Simulation summary

| Formula | Space group | System | Theory | Result |
|---|---|---|---|---|
| TaB₂ | P6/mmm | In diffusion by exchange with a vacancy, on Ta's site, paired with a vacancy of Ta | r²SCAN | Q_B(In, TS) from Bader charge analysis 0.89 e; magnetic moment of In at the transition state 0.01 Bohr magnetons; saddle-point relaxation volume 9.0 Å³; minimum In-B distance at the transition state 2.32 angstrom; minimum In-Ta distance at the transition state 2.57 angstrom |
| monoclinic HfO2 | P21/c | In on Hf's site next to Si on Hf's site, charge -1, atom: In with 7 O at 2.08 to 2.39 Å, part of the defect | r²SCAN | In Bader charge q (ground state) 2.00 e |
| cubic InP | F4̄3m | point defect Tc_In, charge 0, atom: In with 4 P at 2.56 to 2.60 Å, 4.1 Å from the defect | r²SCAN | In Bader charge q (ground state) 0.80 e; defect-induced change in the Bader charge on indium -0.02 e |